## BaCa3Ge2 (space group Pmc21), (110) surface, 8.6 Å film
PBEsol results
ionisation energy: 2.4 eV

## HfLa2MgO6 (space group R-3), (11-20)-oriented surface, t_film = 11.4 Å
PBEsol results
ionisation energy: 5.9 eV

## I2S2Ti, Hf incorporated on the Ti sublattice in a sheet, substitution level 1/8
HSE06 results
ionisation energy: 6.5 eV

## NaGaO2, (010) film, about 7 Å thick, with K for the outermost Na
r²SCAN results
ionisation energy: 5.1 eV

## Cl4GaOTa, two-dimensional (2D) nanosheet
LDA results
ionisation energy: 7.3 eV

## BiSbSeTe2 (space group R-3m), two-dimensional (2D) nanosheet, 1-layer
PBEsol+D3 results
remark: doubtful
ionisation energy: 5.2 eV

## ordered Hf0.5Zr0.5SSe (space group Pm), two-dimensional (2D) nanosheet, 2-layer stack
HISS results
remark: doubtful
ionisation energy: 6.7 eV

## BrLaO (space group P4/nmm), (100)-oriented surface, t_film = 12.3 Å
HSE06 results
ionisation energy: 6.4 eV

## AsCa2I (space group R-3m), (11-20)-oriented surface, t_film = 6.5 Å
PBEsol results
ionisation energy: 3.7 eV

## AlGaSe4Sr (space group P4/nbm), (101)-oriented surface, t_film = 7.2 Å
r²SCAN results
ionisation energy: 5.9 eV

## InAl4AsSb4 (space group R3m), (11-20) surface, 4.3 Å film
HSE06 results
ionisation energy: 5.6 eV

## ordered InP0.75Sb0.25 (space group R3m), (11-20)-oriented surface, t_film = 10.7 Å
PBEsol results
ionisation energy: 4.9 eV

## Ba4BiI5 (space group Immm), (100)-oriented surface, t_film = 5.2 Å
PBEsol results
ionisation energy: 3.7 eV

## O6Sr2WZn (space group I4/m), (100)-oriented surface, t_film = 11.1 Å
r²SCAN+D3(BJ)-ATM results
ionisation energy: 5.8 eV

## IrLaO4 (space group P21/c), (001)-oriented surface, t_film = 3.7 Å
r²SCAN results
ionisation energy: 4.8 eV

## AsGaMg (space group C2), (100)-oriented surface, t_film = 7.4 Å
HSE06 results
ionisation energy: 4.7 eV